Calculated properties

When In3Lu3SeTe5 in Cm, #8 is calculated with HSE, the energy of mixing from LuInSe2 and LuInTe2 in the R3m structure is 1.420 meV/atom.